{"formula": "Pt3Be on amorphous SiO2", "xc": "r2SCAN meta-GGA", "remark": "a learned potential made the glass", "gate electrode EWF [eV]": 5.00, "work function Φ of the detached electrode [eV]": 5.27, "work of separation W_sep without relaxation [J/m2]": 0.544}